Calculated properties

formula; space group; system; theory; result
Mo1 Se4 Sn1; P2/m, #10; fixed SnMoS4 cell; rev-vdW-DF2; "mean distance to the nearest neighbour 2.543 Å; mean distance from the Se site to its 3 nearest neighbours 2.613 Å"
Co3 Mn3 Pt2; P-4m2, #115; ε = +1% along [001], all other strain components zero; DFT-PBE; "mean distance to the nearest neighbour 2.611 Å; shortest distance from Co to its first shell of neighbours 2.611 Å; longest distance from Co to its first shell of neighbours 2.723 Å"
α-Si3N4; P31c, #159; ε_biax = +3% in the (11-20) plane, all other strains zero; DFT-PBEsol; "mean distance to the nearest neighbour 1.762 Å; shortest distance from Si to its first shell of neighbours 1.751 Å; longest distance from Si to its first shell of neighbours 1.792 Å"
C2 Nb1 V1; P4/mmm, #123; fixed TaNbC2 cell; DFT-PBE; "mean distance to the nearest neighbour 2.238 Å; mean distance from the V site to its 6 nearest neighbours 2.240 Å"